Computed values

r²SCAN run on SrRh₂As₂ in P3₂21 (remark: metallic, and in good metals electrons carry most of the heat) finished: mean sound velocity (Debye average) = 2.58 km s⁻¹, maximum sound velocity over all directions = 4.93 km s⁻¹, minimum acoustic velocity v_min over all propagation directions = 1.91 km s⁻¹, polycrystalline specific acoustic impedance ρv_L = 33.3 MRayl, amorphous limit of the lattice thermal conductivity at 300 K from the Cahill model = 0.64 W/(m·K)
r²SCAN run on KO₃ in Cmcm (remark: the magnetic order is undecided) finished: maximum magnetic moment on an individual atom = 0.30 μ_B, saturation magnetisation μ_0M_s = 0.00 T, magnetic energy difference ΔE = E_other − EFM (lowest-energy other order) = 0.0 meV per magnetic atom
GGA-PBEsol run on LiRh₂Al in Fm3̄m finished: formation energy per atom = -0.62 eV per atom
r2SCAN+rVV10 run on NiMnCl₆ in R3̄ finished: maximum magnetic moment on an individual atom = 2.91 μ_B, saturation magnetisation μ_0M_s = 0.00 T, magnetic energy difference ΔE = E_other − EFM (lowest-energy other order) = -6 meV per magnetic atom